{"compound": "SnSi3C2Ge2", "space_group": "C2", "method": "GFN1-xTB (tight binding)", "theoretical gap between filled and empty levels [eV]": 0.148}
{"compound": "N8Sc7Y", "space_group": "P4/mmm", "system": "point defect C(N) (site 3 of 5), with 6.25% carbon", "method": "r²SCAN", "theoretical gap between filled and empty levels [eV]": 0.000}
{"compound": "BaBi2", "space_group": "I4_1/amd", "method": "r²SCAN", "density of states within about 0.4 eV of the Fermi level [states/eV per atom]": 0.484}
{"compound": "Al6InN7", "space_group": "Imm2", "system": "point defect Mg(Al) (site 2 of 3), with 16.7% magnesium", "method": "BLYP", "theoretical widest gap near the Fermi level [eV]": 1.715, "theoretical gap between filled and empty levels [eV]": 0.000}